With r2SCAN, we obtain for CrMnAl4 in P4/mmm an absorption of a small sphere in water (400 to 700 nm) of 9.0 μm²/μm³ and an absorption of a small sphere in water (700 to 1350 nm) of 5.3 μm²/μm³.
With r2SCAN, we obtain for intermetallic Ti2Co2Pt in P4/mbm, #127 a colour CIELAB (L*) of 78, a colour CIELAB (a*) of 1, a colour CIELAB (b*) of -3 and a colour CIELAB (C*) of 3.
With r2SCAN, we obtain for intermetallic Y2Au6Zn in P-3m1, #164 an absorption of a small sphere in water (400 to 700 nm) of 31 μm²/μm³ and an absorption of a small sphere in water (700 to 1350 nm) of 3.7 μm²/μm³.
With r2SCAN, we obtain for Cu2B2Se3S in C2, #5 a quadrupole coupling size (B) of 0.076 MHz, a highest NQR line (B) of 0.044 MHz, a field gradient Vzz (S) of -11.4 ×10²¹ V/m², a field gradient's asymmetry (S) of 0.88, a quadrupole coupling size (S) of 19.2 MHz and a highest NQR line (S) of 10.7 MHz.
Calculations on β-LiFePO4 with r2SCAN+U shifted to the HSE06 gap yield an onset of direct absorption at 1 per μm of 5.54 eV, a theoretical onset above band gap of 1.37 eV, an onset of direct absorption at 10 per μm of 6.37 eV, a direct absorption at 589 nm of 0.00 per μm and an efficiency of an ideal solar cell 0.5 μm thick by direct absorption of 0.0 %.
Calculations on BaPuS3 (barium plutonium sulfide) in Pnma, #62 with r2SCAN+rVV10 yield a formation energy of -2.1 eV/atom.
Calculations on NdOsH5 (neodymium osmium hydride) in Cmcm, #63 with r2SCAN yield a formation energy of -0.5 eV/atom.
Calculations on Y3RhPd2In2Sn in Amm2, #38 with r2SCAN yield a reflectance (450 nm) of 47 %, a reflectance (550 nm) of 47 %, a reflectance (633 nm) of 47 % and a reflectance (650 nm) of 47 %.